At the CCSD(T) (PySCF, jul-cc-pV(D+d)Z) level, the reaction of HF with (HO)2Si in an H-capped Si2O2 ring shows an E_rxn of -1.528 eV.